Calculated properties

DFT-r2SCAN gives MgHf2Rh4Sn (space group R-3m) a first-neighbor distance r(Hf–Rh) of 2.72 Å, a first-neighbor distance r(Mg–Rh) of 2.75 Å and a first-neighbor distance r(Rh–Sn) of 2.78 Å. DFT-r2SCAN gives Ag2Al2SnS6 (space group C2/m) a first-neighbor distance r(Ag–S) of 2.36 Å, a first-neighbor distance r(Al–S) of 2.39 Å and a first-neighbor distance r(Sn–S) of 2.53 Å. r2SCAN+rVV10 gives K2SrNpTe4 (space group P2/m) a first-neighbor distance r(Np–Te) of 3.04 Å, a first-neighbor distance r(Sr–Te) of 3.28 Å and a first-neighbor distance r(K–Te) of 3.43 Å. DFT-r2SCAN gives Ca3Pd2Ag7 (space group R-3m) a shortest Ag–Ag bond length of 2.76 Å, a first-neighbor distance r(Pd–Ag) of 2.77 Å, a first-neighbor distance r(Ca–Ag) of 3.21 Å and a first-neighbor distance r(Ca–Pd) of 3.21 Å. DFT-r2SCAN gives GdCrB4 (space group Pbam) a shortest B–B bond length of 1.72 Å, a first-neighbor distance r(Cr–B) of 2.29 Å and a first-neighbor distance r(Gd–B) of 2.64 Å. DFT-r2SCAN predicts that Mg4WRh5 (space group P4/mmm) has a first-neighbor distance r(Mg–Rh) of 2.63 Å and a first-neighbor distance r(W–Rh) of 2.68 Å. DFT-r2SCAN predicts that Sr3Pd2Au2Sn4 (space group Immm) has a first-neighbor distance r(Pd–Sn) of 2.64 Å, a first-neighbor distance r(Au–Sn) of 2.69 Å, a first-neighbor distance r(Sr–Pd) of 3.49 Å and a first-neighbor distance r(Sr–Au) of 3.54 Å. DFT-r2SCAN predicts that La8IrAu2C (space group P-1) has a first-neighbor distance r(La–C) of 2.54 Å, a first-neighbor distance r(La–Ir) of 2.78 Å and a first-neighbor distance r(La–Au) of 3.06 Å.